Calculated properties

Task: estimate the r2SCAN result for Ac$_{4}$N$_{2}$S$_{3}$ (space group C2/m, no. 12).
Answer: net magnetization 0.00 μ_B/atom

Q: What does r2SCAN give for Nb(BF$_{4}$)F$_{4}$ (space group Pmmn, no. 59)?
A: The net magnetization is 0.00 μ_B/atom.

Task: estimate the r2SCAN result for CsNaPtC$_{2}$ (space group P3m1, no. 156).
Answer: net magnetization 0.00 μ_B/atom

Q: What does r2SCAN+rVV10 give for Ca(ClO$_{4}$)$_{2}$ (calcium perchlorate) (space group I$\bar{4}$m2, no. 119)?
A: The net magnetization is 0.00 μ_B/atom.

Task: estimate the r2SCAN result for Sc$_{3}$NiCuSi (space group P2$_{1}$/m, no. 11).
Answer: net magnetization 0.00 μ_B/atom

Task: estimate the r2SCAN result for Zr$_{5}$Sb$_{3}$S (space group P6$_{3}$/mcm, no. 193).
Answer: net magnetization 0.00 μ_B/atom

Q: What does PBE give for LaIrAl$_{2}$Si (space group I4mm, no. 107)?
A: The net magnetization is 0.00 μ_B/atom.

Task: estimate the r2SCAN+rVV10 result for NbTl$_{3}$Po$_{4}$ (space group I$\bar{4}$3m, no. 217).
Answer: net magnetization 0.00 μ_B/atom

Task: estimate the r2SCAN+rVV10 result for AuInSe2 (space group Pccm).
Answer: net magnetization 0.00 μ_B/atom

Task: estimate the r2SCAN+rVV10 result for Sr$_{2}$AuSb (space group Fm$\bar{3}$m, no. 225).
Answer: net magnetization 0.00 μ_B/atom

Q: What does r2SCAN give for Tl$_{2}$Hg$_{5}$Te$_{6}$ (space group C2/c, no. 15)?
A: The net magnetization is 0.00 μ_B/atom.

Task: estimate the PBE result for Rb3(CO3)F (space group R-3c).
Answer: net magnetization 0.00 μ_B/atom

Q: What does r2SCAN give for LiNiSn (space group F$\bar{4}$3m, no. 216)?
A: The net magnetization is 0.00 μ_B/atom.

Q: What does PBE give for RbMnO$_{2}$ (space group I$\bar{4}$2d, no. 122)?
A: The net magnetization is 0.00 μ_B/atom.

Q: What does HSE06 give for MgBe2H6 (space group C2/m)?
A: The net magnetization is 0.00 μ_B/atom.

Q: What does r2SCAN give for KHgCd (space group Imm2, no. 44)?
A: The net magnetization is 0.00 μ_B/atom.

Q: What does r2SCAN+rVV10 give for Ba$_{4}$NI$_{3}$Cl$_{2}$ (space group P1, no. 1)?
A: The net magnetization is 0.00 μ_B/atom.

Task: estimate the PBE result for TmNiSi (space group Pnma, no. 62) (remark: 4f moments left out).
Answer: net magnetization 0.00 μ_B/atom

Task: estimate the PBE result for MnIrP (space group Pnma, no. 62).
Answer: net magnetization 1.02 μ_B/atom

Task: estimate the r2SCAN result for Ra2OSe (space group Pmmn).
Answer: net magnetization 0.00 μ_B/atom

Task: estimate the r2SCAN result for Li3LaCrN3 (space group P-31m).
Answer: net magnetization 0.00 μ_B/atom

Task: estimate the r2SCAN+rVV10 result for CeTeCl (space group P4/nmm, no. 129) (remark: the magnetic order is undecided).
Answer: net magnetization 0.00 μ_B/atom

Task: estimate the r2SCAN result for InOsTcO$_{6}$ (space group P$\bar{4}$2$_{1}$m, no. 113).
Answer: net magnetization 0.00 μ_B/atom

Task: estimate the r2SCAN+rVV10 result for CsNaCrO4 (space group P63).
Answer: net magnetization 0.00 μ_B/atom

Task: estimate the r2SCAN+U result for KMnVO$_{4}$ (space group Cmcm, no. 63).
Answer: net magnetization 0.00 μ_B/atom

Task: estimate the r2SCAN result for Li$_{2}$CuSn (space group F$\bar{4}$3m, no. 216).
Answer: net magnetization 0.00 μ_B/atom

Q: What does r2SCANh give for HfTi2O6 (space group P-31m)?
A: The net magnetization is 0.00 μ_B/atom.

Task: estimate the PBE result for NaMgCoH$_{6}$ (space group F$\bar{4}$3m, no. 216).
Answer: net magnetization 0.00 μ_B/atom

Q: What does r2SCAN give for Ca$_{2}$TiO$_{4}$ (space group Fddd, no. 70)?
A: The net magnetization is 0.00 μ_B/atom.

Task: estimate the PBE result for TbGa (space group Cmcm, no. 63) (remark: 4f moments left out).
Answer: net magnetization 0.00 μ_B/atom
In experiments on TbGa (Cmcm), the saturation moment per atom is 4.5 μB (CrB type).

Q: What does r2SCAN+rVV10 give for MnNi$_{3}$Be$_{4}$ (space group P4/mmm, no. 123)?
A: The net magnetization is 0.00 μ_B/atom.

Q: What does r2SCAN give for tetragonal Na3PS4 (space group P-421c)?
A: The net magnetization is 0.00 μ_B/atom.